Compound  System  Functional  Calculated gap of the thin slab with its surface states (before the step) [eV]  Highest occupied level of the slab (before the step, relative to vacuum) [eV]  Lowest unoccupied level of the slab (before the step, relative to vacuum) [eV]  Calculated gap of the thin slab with its surface states (at the transition state) [eV]  Calculated gap of the thin slab with its surface states (after the step, with any gaseous product gone) [eV]  Highest occupied level of the slab (after the step, with any gaseous product gone, relative to vacuum) [eV]
α-cristobalite SiO2(101) with 4.9 single silanols per nm²  reaction O-InMe2* + tBuOH → O-InMe(OtBu)* + CH4 (co-reactant's ligand exchange; following O-H* + InMe3 → O-InMe2* + CH4; the grafted In is bonded to one O and one OH of the surface), 1.63 nm² cell  HSE06-D3(BJ)//r2SCAN+rVV10  5.89  -7.14  -1.25  6.05  5.98  -7.16